Calculated properties

Crystal & Symmetry & Theory & Result \\
\hline
orthorhombic SnTe2 & Pbca, orthorhombic & r²SCAN+rVV10 & elastic constant (C11) 31.9 GPa; elastic constant (C12) 31.2 GPa; elastic constant (C13) 31.0 GPa; elastic constant (C22) 35.7 GPa; elastic constant (C23) 33.9 GPa; elastic constant (C33) 34.9 GPa \\
tetragonal V2MoRu & P4/mmm, tetragonal & r²SCAN & elastic constant (C11) 408 GPa; elastic constant (C12) 217 GPa; elastic constant (C13) 150 GPa; elastic constant (C33) 474 GPa; elastic constant (C44) 96.4 GPa; elastic constant (C66) 173 GPa \\
tetragonal MgHf2Pt9 & P4/mmm, tetragonal & r²SCAN & elastic constant (C11) 336 GPa; elastic constant (C12) 180 GPa; elastic constant (C13) 182 GPa; elastic constant (C33) 333 GPa; elastic constant (C44) 125 GPa; elastic constant (C66) 124 GPa \\
monoclinic Sr5Zn4 & C2/m, monoclinic & r²SCAN & elastic constant (C46) 2.8 GPa \\
Ca2Ru2SnSi & P4mm & r²SCAN & elastic constant (C11) 152 GPa; elastic constant (C12) 50.3 GPa; elastic constant (C13) 33.8 GPa; elastic constant (C33) 73.6 GPa; elastic constant (C44) 27.7 GPa; elastic constant (C66) 74.1 GPa \\
monoclinic La4PSeS2 & P2/m, monoclinic & r²SCAN+rVV10 & elastic constant (C46) 27.6 GPa \\
orthorhombic Nb2Sb2S7 & Imm2, orthorhombic & r²SCAN+rVV10 & elastic constant (C44) 15.1 GPa; elastic constant (C55) 21.6 GPa; elastic constant (C66) 36.1 GPa \\
orthorhombic MgInAlS4 & Imma, orthorhombic & r²SCAN & elastic constant (C44) 53.4 GPa; elastic constant (C55) 50.2 GPa; elastic constant (C66) 26.9 GPa \\
TiTa6Nb5 & Immm & r²SCAN & elastic constant (C44) 48.5 GPa; elastic constant (C55) 45.5 GPa; elastic constant (C66) 55.6 GPa \\
Ni2Te3O8 & C2/c & r²SCAN+U & elastic constant (C46) -4.6 GPa \\
cubic Hf2MoCu & Fm-3m, cubic & r²SCAN & elastic constant (C11) 226 GPa; elastic constant (C12) 120 GPa; elastic constant (C44) 74.1 GPa \\
orthorhombic TiVSi & Pnma, orthorhombic & r²SCAN & elastic constant (C44) 121 GPa; elastic constant (C55) 93.9 GPa; elastic constant (C66) 144 GPa \\